[HSE06 hybrid DFT] FrYO₂ [P6₃/mmc, No. 194], neutral vacant Fr site (Va_{Fr}), pure-element reservoirs, 32-atom supercell (remark: doubtful: it includes the strain energy of another functional's geometry): E_form = 2.5 eV